Simulation summary

Zr3N2 (Immm), (105) surface by r²SCAN+rVV10 -> surface energy 2.19 J/m2